Calculated properties

## HfO2, tetragonal, S.G. P42/nmc, cation sites 9.38% Al and 9.38% P, no applied stress, one SQS realization with cell contents Hf26Al3P3O64
r²SCAN+rVV10 results
remark: this method missed its lab check; the tetragonal cell is distorted, and is tetragonal only on average
energy relative to the m-phase: 0.5 meV per formula unit